First-principles data

Within ωB97M-V/SMD//B3LYP-D4, H3PO4 + SiF2(OH)(OSiF3) = SiF3(OP(O)(OH)2) + SiF2(OH)2 (aqueous, forward reaction) (1 M in pure H2O, no dissociation, no explicit solvent waters) (remark: checked against only a few measurements) is found to have a Gibbs free energy change for the reaction at 25 °C of 13.4 kJ/mol and an electronic energy difference ΔEel (products minus reactants) of 15.5 kJ/mol.
Within HSE06, O-substituted N site in an a-HfO2 stack with TiN(111) electrodes on both sides and 5.2 more O per square nanometre (electrode site coordinated to 6 Ti, 3.6 Å in from interface 1, density per area 8.6×10¹³ cm⁻²) (remark: one site in one model; run without spin) is found to have a qB(O), the net Bader charge of -1.48 e.
Within transition-state theory on HSE06-D3(BJ)//r2SCAN+rVV10, the reaction C6H11* + H2O → C6H12O + H* at a full inhibitor layer of 3-hexyne (bound by hexyne + H* → C6H11*; 2.8 per nm²) on Cu2O(100) surface bearing 5.6 bridging OH groups per nm², representing the native oxide of copper (surface cell area 1.43 nm², p = 10 Pa) (remark: r2SCAN+rVV10 missed its lab check on layers' densities and losses; a higher saddle may lie on the way; with estimated vibrations) is found to have a log10 of net reaction events per site per second at 150 °C, disregarding competing reactions of -21.9, a log10 of net reaction events per site per second at 250 °C, disregarding competing reactions of -17.7, a log10 of net reaction events per site per second at 350 °C, disregarding competing reactions of -14.7 and a log10 of net reaction events per site per second at 450 °C, disregarding competing reactions of -12.6.
A C atom (in C12H31MoN4; bonded to 3 H and C; C-C 1.53 Å; one of 3 alike) of the adsorbed product of the step O-H* + Mo(NtBu)2(NMe2)2 → O-Mo(NtBu)(NHtBu)(NMe2)2* on α-cristobalite SiO2(101) surface with 4.9 single silanol groups per nm² (surface concentration Γ = 0.61 nm⁻²) was studied in r2SCAN ΔSCF on r2SCAN+rVV10 geometries (remark: its lab check passed, but had no case like this; the product may have lower forms), where its C 1s BE (vs. E_vac of the adsorbate-free surface, one-point calibration to experiment) equals 289.99 eV.
Within r²SCAN, an interstitial O2 molecule in amorphous In-Ga-Zn oxide (In:Ga:Zn = 1:3:2) (at a site beside a void where it rests at charge 0 as a triplet O2 molecule, with O bonded to In at 2.39 Å, and O bonded to Zn at 2.41 Å, Fermi level at the conduction band minimum, against O2 gas) (remark: a learned potential made the glass; not checked against measurements, and a related check on crystals missed; without dispersion; one site in one model) is found to have an E_f (q = 0) of 1.14 eV, an E_f (q = -1) of 0.25 eV and an E_f (q = -2) of -0.45 eV.
Within HSE06 ΔSCF on r2SCAN+rVV10 geometries, a surface Ti atom (bonded to 4 O, and to 2 F of the adsorbate; 1.6 Å below the adsorbate-free surface's top heavy atom; one of 2 alike) beside reacted MoF6 (split into F5MoO (with O from the slab, on Ti) and F (on Ti)) on hydroxylated anatase TiO2(001), with 4.7 terminal OH per nm² (coverage 0.78 per nm²) (remark: its lab check passed, but had no case like this; the real surface's full reconstruction is left out; other products may be lower; less sure for a transition metal in a compound) is found to have a Ti 2p3/2 core-level shift with respect to the substrate line of 0.21 eV.
The reaction AlCl3(PMe3)* + 3 H* (on O) → Al vacancy holding 3 H + AlCl3(PMe3)(g) at a top Al atom (originally bonded to 3 O) on α-Al2O3 (0001), clean surface (simulation cell with a 1.37 nm² cross-section parallel to the surface) was studied in HSE06-D3(BJ)//r2SCAN+rVV10 (remark: not checked against measurements; a state may be metastable), where its energy to desorb the etch product equals 3.24 eV.
Within DD-r2SCAN, a substitutional aluminum impurity at the indium site in cubic indium oxide (6-coordinate In site, mean In–O bond length 2.18 Å, spin-only moments 1 μB (charge +1) and 0 μB (charge 0), charge +1 in a higher-lying local minimum) (remark: such barriers missed their lab check, and real ones can be far lower) is found to have a classical electron capture barrier at charge +1 from the configuration coordinate diagram of 0.29 eV.
Within scalar-relativistic CCSD(T), a free pair of neutral chlorine and antimony atoms (lowest electronic state found, relative to the separated-atom limit) (remark: not checked against measurements) is found to have an energy relative to the separated atoms at R = 0.9 Å of 219.7 eV, an energy relative to the separated atoms at R = 1 Å of 146.3 eV, an energy relative to the separated atoms at R = 1.1 Å of 99.25 eV, an energy relative to the separated atoms at R = 1.2 Å of 67.23 eV, an energy relative to the separated atoms at R = 1.3 Å of 44.75 eV and an energy relative to the separated atoms at R = 1.4 Å of 28.90 eV.
Within ωB97M-V//ωB97X-D3(BJ), gaseous PH2Me (name: methylphosphine) is found to have a P 3p AO contribution to the ionized MO (vertical ionization) of 70 %, a P 3s AO contribution to the ionized MO (vertical ionization) of 14 %, a H 1s AO contribution to the ionized MO (vertical ionization) of 9 %, a C 2p AO contribution to the ionized MO (vertical ionization) of 5 % and an RMS radius of the orbital vacated by vertical ionization of 1.5 angstrom.
Within r2SCAN+rVV10, H2S adsorbed on bare Co(0001) (coverage 1.19 per nm², intact) (remark: this method missed its lab check; at best metastable, as a reacted form is lower in r2SCAN+rVV10) is found to have an E_ads (negative for stable adsorption) of -0.90 eV.
Within scalar-relativistic CCSD(T), a free pair of neutral helium and thallium atoms (lowest electronic state found, relative to the separated-atom limit) (remark: not checked against measurements) is found to have an energy relative to the separated atoms at R = 0.35 Å of 750.0 eV, an energy relative to the separated atoms at R = 0.4 Å of 531.6 eV, an energy relative to the separated atoms at R = 0.45 Å of 384.6 eV and an energy relative to the separated atoms at R = 0.5 Å of 283.9 eV.